At the HSE level, a V_O–N complex near the SiO2/GaN(1-100) interface (in the amorphous SiO2, 0.7 Å away from interface 1) (remark: one site in one model; the defect moves or rebonds away from this site; includes a wider rearrangement of the stack; not checked against measurements) shows a binding energy E_b referenced to an isolated N atom, positive for a bound state, with the defect charge unchanged at +2 of 3.38 eV, a binding energy E_b referenced to an isolated N atom, positive for a bound state, with the defect charge unchanged at +1 of 3.53 eV and a binding energy relative to an isolated N atom (positive if bound) with the Fermi level at the valence band maximum of GaN of 3.38 eV.